Computed values

rhombohedral As2 S1 Te2 (R-3m) | rVV10 | energy of formation: -0.08 eV per atom
trigonal Al1 Co2 Si2 (P-3m1), Li dopant on an Al site (Li_Al), substitution level 1/6 | DFT (r2SCAN) | substitution energy: 1.10 eV